DFT results

According to MS-PBEl, W_{Ru} in WC-type ruthenium monoboride (1 in 18) has a density of states N(E) averaged over approximately EF ± 0.4 eV of 0.318 states/eV per atom.
At the r2SCAN-L level, P_{Se} (3-fold site) in Rh6LaSe8 (space group R-3) (1 in 16) shows a density of states N(E) averaged over approximately EF ± 0.4 eV of 0.469 states/eV per atom.
According to DFT-PBEsol, Al3Hf4 (space group P6/mmm) (under +3% of biaxial strain in the (0001) plane) has a density of states N(E) averaged over approximately EF ± 0.4 eV of 0.514 states/eV per atom.
According to rVV10, 1T-WSe2 (space group P-3m1) has a density of states N(E) averaged over approximately EF ± 0.4 eV of 0.511 states/eV per atom.
According to optB88-vdW, Pd4Zn2SnGe (space group P4/mmm) has a density of states N(E) averaged over approximately EF ± 0.4 eV of 0.370 states/eV per atom.
At the mBEEF level, Pt_{Pd} (q = 0) in Pd3Pt3Hf2 (space group P6_3/mmc) (32-atom cell) shows a density of states N(E) averaged over approximately EF ± 0.4 eV of 0.183 states/eV per atom.
According to r2SCAN+D3(BJ)-ATM, Ca_{Sr} (next to 4 In and 3 Sn) in SnInSr2 (space group P2_1/m) (1 in 16) has a density of states N(E) averaged over approximately EF ± 0.4 eV of 0.483 states/eV per atom.
According to OFR2, RhNi2Zn3 (space group P4/mmm) has a density of states N(E) averaged over approximately EF ± 0.4 eV of 0.418 states/eV per atom.
According to DFT-r2SCAN, Ga_{Al} in Al2Ir3Ta (space group P4/mmm) (1 in 8) has a density of states N(E) averaged over approximately EF ± 0.4 eV of 0.287 states/eV per atom.
At the MS-B86bl level, PdMg3Ca2 (space group R-3m) shows a density of states N(E) averaged over approximately EF ± 0.4 eV of 0.595 states/eV per atom.
According to WC, Cd_{Mg} in Sn3Mg4Ca (space group P4/mmm) (25% Cd) has a density of states N(E) averaged over approximately EF ± 0.4 eV of 0.315 states/eV per atom.
According to r2SCAN+rVV10, Cu substituting for Ni (site 1 of 2) in Hf2TiPd2Ni2Sb4 (space group P1) (1 in 6) has a density of states N(E) averaged over approximately EF ± 0.4 eV of 0.388 states/eV per atom.
According to DFT (LDA), Au_{Al} in G-phase Al12Mn (8.33% Au) has a density of states N(E) averaged over approximately EF ± 0.4 eV of 0.438 states/eV per atom.
At the DFT-r2SCAN level, Ge substituting for Al in Ti6Al2N (space group P-3m1) (1 in 6) shows a density of states N(E) averaged over approximately EF ± 0.4 eV of 0.893 states/eV per atom.
At the DFT (LDA) level, a neutral Se-on-Te antisite (site 2 of 2) in Pt5S5Se3Te2 (space group P3m1) (45-atom cell) shows a density of states N(E) averaged over approximately EF ± 0.4 eV of 0.284 states/eV per atom.
At the AM05 level, Cd_{Au} in AuIr2Sc4 (space group R-3m) (1 in 4) shows a density of states N(E) averaged over approximately EF ± 0.4 eV of 0.627 states/eV per atom.